DFT results

According to DFT (PBEsol), orthorhombic ordered Mg₀.₅Cd₀.₅Se in Amm2, no. 38 has an isotropic aggregate VS of 1.514 km s⁻¹ and a Debye characteristic temperature from elastic data of 166.1 K.

At the LAK level, ScInSi2O7 in Imma shows a hole eff. mass (directional harmonic avg.) of 1.159 m_e.

According to HSEsol, monoclinic HfSnO₄ in Pm, no. 6 (remark: doubtful: the cells may differ in a second way, such as a distortion that only some of them made, so their differences needn't come from the stated change) has a theoretical VBM–CBM gap of 3.75 eV.

At the r2SCAN+D3(BJ)-ATM level, cubic sodium oxide (Na₂O) in Fd3̄m, no. 227 ((111) in-plane biaxial strain of +2%, no out-of-plane cell relaxation) shows a theoretical lowest direct band-gap energy E_dir of 1.508 eV.

According to rVV10, monoclinic TaMnSe₅ in P2₁/m, no. 11 (+1.5% axial strain along [010] at fixed cross-section) (remark: not the ground state) has an average nearest-neighbor distance of 2.553 angstrom, a shortest Se nearest-neighbour distance of 2.487 angstrom and a longest center-to-vertex distance in the Se coordination polyhedron of 2.809 angstrom.

According to MACE-MPA-0 (machine-learned potential), tetragonal La₂MnZnAs₂S₂ in P4̄m2, no. 115 ((100) in-plane biaxial strain of +1%, no out-of-plane cell relaxation) has a ΔE vs. the undeformed cell of 1.578 meV atom⁻¹ and an average in-plane normal stress (+ tensile, − compressive) of 1.069 GPa.

At the PBEsol+DMFT level, Cr2MoMnO8 in Cm shows a largest persistent d-electron local moment in the paramagnet of 2.943 μB and a largest instantaneous d-shell moment m_inst of 3.108 μB.

At the hybrid DFT (HSE06) level, Mo4Ir in I4/m shows an E_f of 0.08 eV atom⁻¹.

At the r2SCAN+rVV10 level, monoclinic MnGeSe₄ in C2/m, no. 12 (constrained to the MnGeS₄ lattice) shows a magnetization M of 0.47 μB per atom.

At the DFT-LDA level, rhombohedral Nb₄Mo in R3̄m, no. 166 shows a mean density of states in a window of roughly ±0.2 eV centred on EF of 1.072 states/eV per atom.

According to r2SCAN-L, orthorhombic Ti₃MoGa₂ in Cmmm, no. 65 has an E_f of -0.45 eV atom⁻¹.

According to MACE-MPA-0 (machine-learned potential), W2Ru in P-3m1 (on the lattice of V2Ru) has a C44 of 110.2 GPa, a polycrystalline Poisson's ratio ν (Hill average) of 0.385, a speed of sound (longitudinal, polycrystalline) of 6.022 km s⁻¹, an isotropic aggregate VS of 2.609 km s⁻¹ and a Debye characteristic temperature from elastic data of 368.0 K.